Calculated properties

## Mn3Ni9Ga4 (P4/mmm)
r²SCAN results
electrons per atom (filled shells, Mn 3d): 5.6
band centre from the Fermi level (filled shells, Mn 3d): -3.00 eV
electrons per atom (filled shells, Ni 3d): 8.9
band centre from the Fermi level (filled shells, Ni 3d): -2.30 eV
electrons per atom (filled shells, Ga 4s): 1.3
band centre from the Fermi level (filled shells, Ga 4s): -7.80 eV

## MnFeCoAl (F-43m)
r²SCAN results
states at the Fermi level per eV per atom of its element (Mn 3d): 0.51
states at the Fermi level per eV per atom of its element (Fe 3d): 1.33
states at the Fermi level per eV per atom of its element (Co 3d): 0.21
states at the Fermi level per eV per atom of its element (Al 3p): 0.17

## Ba4PtTi2O10 (Cmce)
r²SCAN results
elastic constant (C44): 56.6 GPa
elastic constant (C55): 44.9 GPa
elastic constant (C66): 42.8 GPa

## Ir9W2V (P4/mmm, #123)
r²SCAN results
resistivity times mean free path along worst axis: 12.6 ×10⁻¹⁶ Ω m²
spin polarisation of current: -2 %

## TiMnTe3 (R-3, #148)
r2SCAN+rVV10 results
sizes of spin moments (with spin-orbit coupling, Mn): 4.21 μB

## SnIn2Pt2IrY3 (Amm2, #38)
r²SCAN results
colour CIELAB (L*): 74
colour CIELAB (a*): -1
colour CIELAB (b*): -2
colour CIELAB (C*): 2

## CsOsIrP2 (I-4m2)
r²SCAN results
resistivity times mean free path along worst axis: 590 ×10⁻¹⁶ Ω m²

## Ba2ScVO6 (Fm-3m)
r2SCAN shifted to the HSE06 gap results
refractive index at long wavelengths: 2.35
electronic permittivity: 5.50
refractive index at 589 nm: 2.51
onset of direct absorption at 1 per μm: 3.00 eV
calculated onset above band gap: 0.30 eV
onset of direct absorption at 10 per μm: 3.20 eV

## La8RuZn2 (C2/m)
r²SCAN results
bulk modulus: 30 GPa

## CdNdKCl6 (P-31c, #163)
r2SCAN+rVV10 results
electron density of states mass: 1.7 m_e
effective density of conduction states at 300 K: 5.4e+19 per cm³
distance to the next conduction band: 0.00 eV
hole mass: 12 m_e
hole density of states mass: 22 m_e
effective density of valence states at 300 K: 2.7e+21 per cm³

## Rh6VGe (P4/mmm, #123)
r²SCAN results
states at the Fermi level per eV per atom of its element (V 3d): 0.79
states at the Fermi level per eV per atom of its element (Rh 4d): 0.54
states at the Fermi level per eV per atom of its element (Ge 4s): 0.040
states at the Fermi level per eV per atom of its element (Ge 4p): 0.17

## GaRh3V12 (Pmmm, #47)
r²SCAN results
absorption of a small sphere in water (400 to 700 nm): 11 μm²/μm³
absorption of a small sphere in water (700 to 1350 nm): 2.7 μm²/μm³

## TaYGe (I4/mmm, #139)
r²SCAN results
largest spin moment within a sphere: 0.18 μB

## C19H10ClNO4 (Cc)
HSE06 results
calculated least direct gap: 1.98 eV
calculated band gap with spin-orbit coupling: 1.98 eV

## Ir2RhLaB2 (Cmmm, #65)
r²SCAN results
mean interband ε2 from 800 to 2500 nm: 23

## pyrochlore Mn2Gd2O7
r2SCAN+U results
effective density of valence states at 300 K: 1.5e+20 per cm³
distance to the next valence band of its spin: 0.00 eV
distance to the valence top of the other spin: 0.25 eV